[Zn(HO2)2(H2O)3]⁰(aq) (trigonal bipyramidal, singlet, ligand bound by 2 O, protonated at O ×2; ligand, in any protonation state: peroxide) was studied in B3LYP-D4/C-PCM with 12 explicit outer waters, where its ⟨r(Zn–O_lig)⟩ equals 2.021 Å, its Zn–water bond distance (avg.) equals 2.126 Å, its hydrogen-bond number NHB (donor: solute, acceptor: outer waters) equals 7 and its number of hydrogen bonds accepted from outer-sphere water molecules equals 7.